First-principles data

| Crystal | Case | Functional | Remark | Result |
|---|---|---|---|---|
| gaseous MoF4Cl2 | name: dichlorotetrafluoromolybdenum | G0W0@ωB97X-D3(BJ)//ωB97X-D3(BJ) | not checked against measurements | EB of occupied level 13 (numbered from the HOMO, degenerate levels grouped) 25.9 eV; EB of occupied level 14 (numbered from the HOMO, degenerate levels grouped) 36.5 eV; EB of occupied level 15 (numbered from the HOMO, degenerate levels grouped) 37.4 eV |
| gaseous AlCl2(OH2) | name: aquadichloroaluminium | G0W0@ωB97X-D3(BJ)//ωB97X-D3(BJ) | not checked against measurements | EB of occupied level 13 (numbered from the HOMO, degenerate levels grouped) 24.5 eV; EB of occupied level 14 (numbered from the HOMO, degenerate levels grouped) 35.1 eV |
| gaseous MnCpF | name: (cyclopentadienyl)fluoromanganese | G0W0@ωB97X-D3(BJ)//ωB97X-D3(BJ) | not checked against measurements | EB of occupied level 13 (numbered from the HOMO, degenerate levels grouped) 14.5 eV; EB of occupied level 14 (numbered from the HOMO, degenerate levels grouped) 18.0 eV; EB of occupied level 15 (numbered from the HOMO, degenerate levels grouped) 18.4 eV; EB of occupied level 16 (numbered from the HOMO, degenerate levels grouped) 22.9 eV; EB of occupied level 17 (numbered from the HOMO, degenerate levels grouped) 27.4 eV; EB of occupied level 18 (numbered from the HOMO, degenerate levels grouped) 33.9 eV |
| gaseous Ni(CO)2(OH2) | name: aquadicarbonylnickel | G0W0@ωB97X-D3(BJ)//ωB97X-D3(BJ) | not checked against measurements | EB of occupied level 13 (numbered from the HOMO, degenerate levels grouped) 34.0 eV |
| gaseous MoCp(allyl)(CO) | name: (allyl)(carbonyl)(cyclopentadienyl)molybdenum | G0W0@ωB97X-D3(BJ)//ωB97X-D3(BJ) | not checked against measurements; a ground state's spin is unsure | EB of occupied level 13 (numbered from the HOMO, degenerate levels grouped) 15.8 eV; EB of occupied level 14 (numbered from the HOMO, degenerate levels grouped) 17.7 eV; EB of occupied level 15 (numbered from the HOMO, degenerate levels grouped) 17.8 eV; EB of occupied level 16 (numbered from the HOMO, degenerate levels grouped) 18.2 eV; EB of occupied level 17 (numbered from the HOMO, degenerate levels grouped) 21.1 eV; EB of occupied level 18 (numbered from the HOMO, degenerate levels grouped) 22.8 eV |
| gaseous MoO2Cl2(py) | name: dichlorodioxo(pyridine)molybdenum | G0W0@ωB97X-D3(BJ)//ωB97X-D3(BJ) | not checked against measurements | EB of occupied level 13 (numbered from the HOMO, degenerate levels grouped) 14.1 eV; EB of occupied level 14 (numbered from the HOMO, degenerate levels grouped) 14.4 eV; EB of occupied level 15 (numbered from the HOMO, degenerate levels grouped) 14.7 eV; EB of occupied level 16 (numbered from the HOMO, degenerate levels grouped) 15.2 eV; EB of occupied level 17 (numbered from the HOMO, degenerate levels grouped) 15.6 eV; EB of occupied level 18 (numbered from the HOMO, degenerate levels grouped) 16.0 eV |
| gaseous NiF(OH) | name: fluoro(hydroxo)nickel | G0W0@ωB97X-D3(BJ)//ωB97X-D3(BJ) | not checked against measurements | EB of occupied level 13 (numbered from the HOMO, degenerate levels grouped) 17.9 eV; EB of occupied level 14 (numbered from the HOMO, degenerate levels grouped) 18.2 eV; EB of occupied level 15 (numbered from the HOMO, degenerate levels grouped) 30.9 eV; EB of occupied level 16 (numbered from the HOMO, degenerate levels grouped) 35.1 eV |
| gaseous GaH2(NMe3) | name: dihydrido(trimethylamine)gallium | G0W0@ωB97X-D3(BJ)//ωB97X-D3(BJ) | not checked against measurements | EB of occupied level 13 (numbered from the HOMO, degenerate levels grouped) 23.9 eV; EB of occupied level 14 (numbered from the HOMO, degenerate levels grouped) 23.9 eV; EB of occupied level 15 (numbered from the HOMO, degenerate levels grouped) 23.9 eV; EB of occupied level 16 (numbered from the HOMO, degenerate levels grouped) 24.7 eV; EB of occupied level 17 (numbered from the HOMO, degenerate levels grouped) 24.7 eV; EB of occupied level 18 (numbered from the HOMO, degenerate levels grouped) 29.8 eV |
| gaseous PdCl2(cod) | name: dichloro(1,5-cyclooctadiene)palladium | G0W0@ωB97X-D3(BJ)//ωB97X-D3(BJ) | not checked against measurements | EB of occupied level 13 (numbered from the HOMO, degenerate levels grouped) 13.7 eV; EB of occupied level 14 (numbered from the HOMO, degenerate levels grouped) 14.1 eV; EB of occupied level 15 (numbered from the HOMO, degenerate levels grouped) 15.2 eV; EB of occupied level 16 (numbered from the HOMO, degenerate levels grouped) 15.5 eV; EB of occupied level 17 (numbered from the HOMO, degenerate levels grouped) 15.9 eV; EB of occupied level 18 (numbered from the HOMO, degenerate levels grouped) 16.6 eV |
| gaseous Fe(CO)3(NCMe) | name: (acetonitrile)tricarbonyliron | G0W0@ωB97X-D3(BJ)//ωB97X-D3(BJ) | not checked against measurements | EB of occupied level 13 (numbered from the HOMO, degenerate levels grouped) 17.8 eV; EB of occupied level 14 (numbered from the HOMO, degenerate levels grouped) 18.4 eV; EB of occupied level 15 (numbered from the HOMO, degenerate levels grouped) 18.5 eV; EB of occupied level 16 (numbered from the HOMO, degenerate levels grouped) 26.1 eV; EB of occupied level 17 (numbered from the HOMO, degenerate levels grouped) 30.1 eV; EB of occupied level 18 (numbered from the HOMO, degenerate levels grouped) 33.6 eV |
| gaseous AsH2(hmds) | name: (bis(trimethylsilyl)amino)arsine | G0W0@ωB97X-D3(BJ)//ωB97X-D3(BJ) | - | EB of occupied level 13 (numbered from the HOMO, degenerate levels grouped) 16.4 eV; EB of occupied level 14 (numbered from the HOMO, degenerate levels grouped) 19.6 eV |
| gaseous Cr(C6H6)(CO)3 | name: (benzene)tricarbonylchromium | G0W0@ωB97X-D3(BJ)//ωB97X-D3(BJ) | not checked against measurements | EB of occupied level 13 (numbered from the HOMO, degenerate levels grouped) 18.3 eV; EB of occupied level 14 (numbered from the HOMO, degenerate levels grouped) 18.4 eV; EB of occupied level 15 (numbered from the HOMO, degenerate levels grouped) 20.6 eV; EB of occupied level 16 (numbered from the HOMO, degenerate levels grouped) 24.6 eV; EB of occupied level 17 (numbered from the HOMO, degenerate levels grouped) 27.5 eV; EB of occupied level 18 (numbered from the HOMO, degenerate levels grouped) 33.5 eV |